Task: estimate the PET-MAD (a learned potential) result for O2 on V(110), with oxygen at 3/8 ML, beside the pair.
Answer: E_act (O2 diss.) 0.00 eV and dissociative adsorption energy of O2 -10.5 eV

Task: estimate the PET-MAD (a learned potential) result for interfacial P in +4.4%-strained Si(110)/SiO2 (hop path Si⁰→Si³⁺→O, model A, entry #19: r(Si–Si) = 2.37 Å, θ(Si–O–Si) = 139°).
Answer: energy change ΔE of the diffusion jump 2.84 eV and migration energy 3.03 eV